When 2H-WSe2 (P63/mmc) with 12.5% of the W atoms replaced by Re (2.0×10²¹ cm⁻³) (bulk layered, fixed cell of the undoped crystal (r2SCAN+rVV10), periodic neutral dopants, C2v site, SOC excluded) is calculated with r²SCAN on r²SCAN+rVV10 geometries (remark: not checked against measurements; another form is close in energy, and other methods may prefer it; its carriers are neither clearly free nor bound), the mean position above E_v of the Re d level in the conduction band is 1.89 eV, the E_min − E_VBM for the Re d level in the conduction band is 1.47 eV, the upper edge of the Re d level in the conduction band relative to the VBM is 2.54 eV, the degree of filling of the Re d-derived band lying in the conduction band is 0.0 % and the Re-projected weight of the Re d resonance in the conduction band is 32 %.

When Nb-on-Hf substitutional defect near the amorphous HfO2/amorphous SiO2 heterointerface (within a-HfO2, 0.2 Å beyond interface 2, first shell of 7 O) is calculated with TASK (remark: one site in one model; the same calculation in HSE06 missed its lab check), the Fermi level above the amorphous HfO2 VBM at which charge states +1 and 0 have equal formation energy is 2.81 eV.

We ran a mean-field microkinetic model on rev-vdW-DF2 (worse than guessing on published processes) on thermal atomic layer deposition of iridium on Ir(211) from Ir(MeCp)(chd) with H2O as the co-reactant (doses: 10 Pa for 2 s then 100 Pa for 10 s, with 5 s purges, chd: 1,3-cyclohexadiene) (remark: this model missed its lab check; every site acts as a step edge in the model; the precursor already loosens a ligand as it lands; the model has no sink for the precursor's carbon, so any that stays limits growth; no growth of Ir, with solid C favoured; that may be false, as this functional puts deposition too far uphill) and found that its net Ir GPC at 100 °C is 0.0050 atoms/nm².

When gaseous BMe2(Me-amd) (name: (N,N'-dimethylacetamidinato)dimethylborane) is calculated with binary-encounter-Bethe (BEB) theory on G0W0 levels//ωB97X-D3(BJ) (remark: not checked against measurements), the total electron ionization cross section at 10 eV is 0.312 Å², the total electron ionization cross section at 12 eV is 1.15 Å², the total electron ionization cross section at 15 eV is 3.47 Å², the total electron ionization cross section at 20 eV is 8.94 Å², the total electron ionization cross section at 30 eV is 16.9 Å² and the total electron ionization cross section at 50 eV is 23.3 Å².

We ran r²SCAN on HSE06 geometries on Mg on Hf's site next to Ti on Hf's site in HfO2 [Pca21] (charge -1, spin 1/2, about C1 symmetry, nucleus: O with 3 Hf at 2.03 to 2.22 Å, 2.58 Å from the atom with the most spin) (remark: this charge is never the stable one; the electron may be partly the host's own; in a test radical the isotropic part was over 25% off the all-electron value) and found that its ¹⁷O isotropic hyperfine coupling constant is -17.5 MHz and its ¹⁷O dipolar hyperfine coupling T (A∥ = a_iso + 2T) is -15.3 MHz.

We ran r²SCAN+rVV10 on the band of the antisymmetric Mo-Cl stretch of Cl bonded to Mo (one mode per cell) at the reacting site after the step O-MoCl4* + H2S → O-MoCl3(SH)* + HCl (earlier: MoCl5 binds at O-H and loses Cl as HCl) on alpha-cristobalite SiO2 (101) surface carrying 4.9 × 10¹⁴ single silanols/cm² (cell area 1.6 nm²) (remark: the product may have lower forms) and found that its mean bond distance of the stretching bonds is 2.295 Å and its Cartesian interatomic force constant along the bond is 10.6 eV/Å².

When a Si adatom on Mo(100) is calculated with transition-state theory on RPBE with PBEsol's prefactor (remark: the same calculation in r2SCAN+rVV10 missed its lab check on barriers; the prefactor is assumed, and may be tenfold off), the exchange rate per path with a surface atom at 25 °C is 2.5e-18 s⁻¹, the exchange rate per path with a surface atom at 100 °C is 3.4e-12 s⁻¹, the exchange rate per path with a surface atom at 250 °C is 3.3e-05 s⁻¹ and the exchange rate per path with a surface atom at 400 °C is 0.25 s⁻¹.

We ran r2SCAN on interstitial H near the interface of Al2O3 on Si(001) (0.0 Å into the amorphous Al2O3 from interface 2, the lower (001) face of Si against Al2O3, bonded to 1 Si at charge +1, bonded to 1 Si at charge -1) (remark: one site in one model; one charge is only metastable; its rebonding leaves an atom further out short of a bond; the same calculation in HSE06 missed its lab check) and found that its thermodynamic charge-state transition energy (0/-1) from the top of the silicon valence band is -0.75 eV.

We ran PBEsol on r²SCAN geometries on the point defect Au_i in MoP [No. 187] (remark: not checked against measurements; it pushes an atom of P off its site) and found that its Au defect formation energy (reference: elemental bulk Au) is 7.11 eV.

We ran HSE06 on r²SCAN geometries on Sb on As's site at the As core of the 90° Shockley partial in GaAs [F-43m] (Burgers vector 1/6⟨112⟩, line along ⟨110⟩, glide plane (111), core structure: glide set, with the double-period reconstruction, one defect per 16.0 Å of line) (remark: the same calculation in r2SCAN missed its lab check in Si) and found that its defect–dislocation binding energy for q = 0, positive for attraction is 0.35 eV.

When Co on In's site in bixbyite In2O3 [Ia-3] (on the In site with 6 O neighbours at a mean 2.18 Å, net spin 3 μB at charge +1 and 4 μB at charge 0, in a metastable form at charge +1) is calculated with DD-r²SCAN, the mass-weighted structural difference ΔQ = (Σ m_i ΔR_i²)^½ between charge states +1 and 0 is 2.40 amu^½ Å and the largest shift in atomic position between the relaxed +1 and 0 charge states is 0.21 Å.

We ran HSE06 on an H interstitial near the Al2O3/In0.5Ga0.5As(110) interface (0.3 Å into the amorphous Al2O3 from interface 2, the lower (110) face of In0.5Ga0.5As against Al2O3, bonded to 1 As at charge +1, bonded to 1 As at charge -1) (remark: one site in one model; shallow levels aren't counted) and found that its charge state stable throughout the band gap of In0.5Ga0.5As is 1 e.